1. PdCoNi(11-20) surface in No. 156, 6.6 Å slab: PBE surface energy per unit area 1.77 J/m2
2. iridium oxide(001) surface in No. 136, 8.0 Å slab: PBE surface energy per unit area 2.47 J/m2
3. YSc4N5 in C2/m, (100) surface, 4.7 Å film: MACE-MPA-0 (machine-learned potential) surface energy per unit area 2.58 J/m2
4. niccolite (nickel arsenide), (11-20) facet, 9.1 Å slab: r2SCAN surface energy per unit area 1.02 J/m2
5. orthorhombic palladium monosilicide(100) surface, 8.3 Å slab: PET-OMAD-S (machine-learned potential) surface energy per unit area 1.68 J/m2
6. tantalum pentoxide(010) surface in No. 59, 13.0 Å slab: vdW-DF-C09 (remark: doubtful: it includes the strain energy of another functional's geometry) surface energy per unit area 1.02 J/m2
7. In3PSb2(11-20) surface in No. 156, 9.1 Å slab: PBE+D3 (remark: doubtful: it includes the strain energy of another functional's geometry) surface energy per unit area 0.48 J/m2
8. triiron aluminide(110) surface in No. 225, 8.1 Å slab: EAM (force field) surface energy per unit area 1.47 J/m2